DFT results

Compound	Symmetry	System	Functional	Result
AlInPSb (11-20) surface	#156	6.4 Å film	PET-OMat-S (machine-learned potential)	E_surf 0.32 J m⁻²
Ga6PAs3Sb2	#1	-	DFT-PBE	calculated electronic gap between occupied and empty levels 0.000 eV